Within RPBE, a (001) slab of Ge2LaMn2 in No. 139 (slab: large) is found to have a DFT (RPBE) adsorption energy for N* of -0.43 eV.
The (105) surface of NaSn2Se3 in Immm was studied in r²SCAN+rVV10, where its work function φ equals 4.5 eV.
CaFeMgNaO12Si4 in No. 5 was studied in a search for hops corrected in HSE06 (with a learned potential, which alone relaxed some or all structures), where its HSE06 diffusion barrier for interstitial copper along the most favourable path equals 1.14 eV.
Within DFT-r2SCAN, a (110) slab of NbTa in No. 65 is found to have a surface energy σ of 2.7 J m-2.
The (001) surface of Mg2MnGa3 in Cmcm was studied in DFT-r2SCAN, where its surface energy σ equals 1.0 J m-2.
Al8NiSc2 in No. 123 was studied in DFT-r2SCAN, where its D_calc equals 3.35 g/cm^3, its E_compound − E_competing phases equals 4 meV atom⁻¹, its cohesive energy E_c equals 4.27 eV atom⁻¹ and its DOS at the Fermi level equals 0.28 per eV per atom.
Cu8Ga7O16Sb in No. 1 was studied in DFT-r2SCAN, where its D_calc equals 5.94 g/cm^3, its E_compound − E_competing phases equals 207 meV atom⁻¹ and its cohesive energy E_c equals 4.36 eV atom⁻¹.
Within DFT-r2SCAN, a (10-1) slab of C3TaV5 in No. 12 is found to have a surface energy σ of 3.1 J m-2.